Calculated properties

| crystal | space group | system | functional | remark | result |
|---|---|---|---|---|---|
| TiN (100), bare | - | reaction [C4H12NSi]* + Mo(NMe2)4 → NMe2* + [C4H12NSi]Mo(NMe2)3* (Mo(NMe2)4 = tetrakis(dimethylamido)molybdenum) at a full inhibitor layer of bis(dimethylamino)dimethylsilane (bound by SiMe2(NMe2)2 → SiC4H12N* + C2H6N*; 1.1 per nm²), less one molecule per cell,, 1.78 nm² slab cell, gas phase at 10 Pa | transition-state theory on rev-vdW-DF2//r2SCAN+rVV10 | not checked against measurements; from a constrained structure, not a true saddle; with estimated vibrations | log10 k_fwd (k_fwd in s⁻¹, adsorbed reactant) at 250 °C -42.7 |
| non-crystalline InGaZnO₄ formed by cooling at 270 kelvin per picosecond | - | Zn atom (bonded to 4 O at 1.94 to 2.08 Å), quenched sample no. 1, free of defects | LAK on r2SCAN geometries | such values missed their lab check; a learned potential made the glass | ⁶⁷Zn quadrupole coupling C_Q (eQV_zz/h) 18.1 MHz |
| amorphous ternary oxide containing indium and gallium in a mole ratio of 3 to 1 | - | O atom (neighbours Ga at 1.83 Å (which has 4 O), In at 2.10 Å (5 O), In at 2.13 Å (5 O); 3.0 Å from the defect) at an O vacancy holding one H (charge +1; as H on metal; the missing O was bonded to 3 In and 1 Ga; nearest metals Ga at 1.7 Å, In at 2.2 Å, In at 2.5 Å, Ga at 3.3 Å and In at 3.4 Å) | LAK on r2SCAN geometries | such values missed their lab check; a learned potential made the glass | oxygen-17 quadrupolar coupling C_Q 4.34 MHz; EFG asymmetry parameter η 0.33 |
| interstitial O in amorphous Ga2O3 | - | at a site where it rests at charge 0 as a peroxide ion, with O bonded to Ga at 1.89 Å, Ga at 2.02 Å, and O bonded to Ga at 1.88 Å, Ga at 2.05 Å | HSE06 (relaxed in HSE06) | a learned potential made the glass; not checked against measurements, and a related check on crystals missed; one site in one model | (-1/0) thermodynamic transition level below the conduction band edge 1.16 eV; (-2/-1) thermodynamic transition level below the conduction band edge 2.29 eV; (-2/0) thermodynamic transition level above the valence band edge 1.72 eV; (-1/0) thermodynamic transition level above the valence band edge 2.29 eV; (-2/-1) thermodynamic transition level above the valence band edge 1.16 eV |
| amorphous GaF₃ (a-GaF₃) | - | reaction Ga* + 3 F* + 3 CH4(g) → Ga vacancy + Ga(CH3)3(g) + 3 HF(g) at a top Ga atom (originally bonded to 5 F), in-plane supercell area: 1.39 nm2 | rev-vdW-DF2//r2SCAN+rVV10 | r2SCAN+rVV10 missed its lab check on which materials etch; one site of one small amorphous model | overall reaction energy per atom removed 5.30 eV |
| polar orthorhombic (Pca2_1) ZrO₂, Ga on 3.12% of cation sites, Sc on 3.12% of cation sites, compensating O vacancies on 1.56% of O sites | - | unstressed, one Zr₃₀GaScO₆₃ special quasi-random structure, single-domain, long axis labelled 1, positive 3 along the polarization relative to the fluorite parent phase | DFT (r2SCAN) | not checked against measurements | piezoelectric coefficient d33 -1.3 pm/V; piezoelectric coefficient d31 -3.7 pm/V; piezoelectric coefficient d32 -3.0 pm/V; piezoelectric coefficient d15 -3.7 pm/V; piezoelectric coefficient d24 10.5 pm/V; thin-film piezoelectric coefficient d33,f along c, substrate-clamped -3.24 pm/V |
| C-type dysprosium oxide | - | P_O defect, growth conditions Δμ_P = 0 eV and Δμ_O = 0 eV, measured from the elemental solids or gases | r2SCAN with HSE06 band edges | an unsure finite-size correction; the guest's 4f shell is frozen; not checked against measurements | ΔE_f(q = +5) with the Fermi energy at the VBM -5.55 eV; ΔE_f(q = +4) with the Fermi energy at the VBM -2.80 eV |
| gas-phase ligand-exchange reaction TiBr₄ + Zn(C₂H₅)₂ → Ti(C₂H₅)Br₃ + Zn(C₂H₅)Br | - | - | transition-state theory with Eckart tunneling on PBE0-D3(BJ)//ωB97X-D3(BJ) | not checked against measurements; part of the path wasn't followed, so the barrier may be higher; overstated, as the saddle lies below the reactants | log₁₀[k_∞(100 °C)/(cm³ molec⁻¹ s⁻¹)] -15.3; log₁₀[k_∞(200 °C)/(cm³ molec⁻¹ s⁻¹)] -15.3; log₁₀[k_∞(300 °C)/(cm³ molec⁻¹ s⁻¹)] -15.3; log₁₀[k_∞(400 °C)/(cm³ molec⁻¹ s⁻¹)] -15.2 |
| clean (0001) facet of Ru | - | inhibitor layer of hexafluoroacetylacetone (enol) (bound by Hhfac → C5HO2F6* + ½ H2), 1.57 nm² periodic slab model | rev-vdW-DF2//r2SCAN+rVV10 | r2SCAN+rVV10 missed its lab check on layers' densities and losses | number of molecules per unit area at saturation (until sites run out or further molecules gain over 2.0 eV less than the first) 2.5 molecules per nm² |
| gas-phase electron-impact dissociative ionization GaCl₂I + e⁻ → Cl⁺ + GaClI + 2e⁻ | - | - | CCSD(T)//ωB97X-D3(BJ) | not checked against measurements | thermochemical onset at 0 K 16.97 eV |
| MoO₂(NH)Cl/β-Mo₂N(001) (mixed Mo/N termination) | - | - | rev-vdW-DF2 | the program warned about an electronic state | internal N-H bond length of the adsorbate 1.02 Å; max. Mo-O bond length (adsorbate) 1.94 Å |
| (CH₃)₂NNH₂/Cu(111) adsorption system | - | - | RPBE//rev-vdW-DF2 | the same calculation in rev-vdW-DF2 missed its lab check | adsorption energy (negative values indicate binding) 0.20 eV; formation energy (gas-phase references: CH₄, NH₃, H₂) 4.11 eV |
| non-crystalline In–Ga–Zn oxide with [In]:[Ga]:[Zn] = 2:1:3 | - | Zn atom (bonded to 4 O and 1 H; to 5 O without the defect; 2.01 Å from the defect) at an O vacancy holding one H (charge +1; as H on metal; the missing O was bonded to 1 In, 2 Ga and 1 Zn; nearest metals Ga at 1.8 Å, Zn at 2.0 Å, Ga at 2.3 Å, In at 2.6 Å and In at 3.3 Å) | LAK on r2SCAN geometries | such values missed their lab check; a learned potential made the glass | ⁶⁷Zn quadrupole coupling C_Q (eQV_zz/h) 16.6 MHz |
| HfAl₃ | No. 139 | Alᵢ defect, D0_22 structure | RPBE | not checked against measurements | E_f,eff (300 °C, stoichiometric composition) 0.98 eV |
| an interstitial H2 molecule in amorphous In-Ga-Zn oxide (In:Ga:Zn = 3:1:1) | - | mean over sites beside voids | DFT (r2SCAN) | a learned potential made the glass; not checked against measurements | minimum energy barrier for a single hop from H₂ to one H on a metal atom plus a hydroxyl, charge 0 0.52 eV; lowest single-hop diffusion barrier for H₂ (q = 0) 1.11 eV |
| H-covered Si(001)-2×1 | - | reaction Si3H8(g) + H* → Si2H5* + SiH4(g) (exchange with a surface group; the molecule's Si atom gives one of its own H atoms to the leaving group, and takes the surface's) at a surface Ge atom next to Si, 2.36 nm² simulation cell | r2SCAN+rVV10 | - | TS distance between the Si and Ge atoms that become bonded 3.09 Å; TS bond distance Si-H, shorter of the two bonds formed in the reaction 1.60 Å; distance between Si and H at the transition state, the longer of two bonds the reaction forms 2.28 Å; TS bond length of the Si–Si bond that is cleaved 2.84 Å; transition-state interatomic distance of the Si–H bond broken in the reaction 1.69 Å; transition-state interatomic distance of the Ge–H bond broken in the reaction 1.56 Å |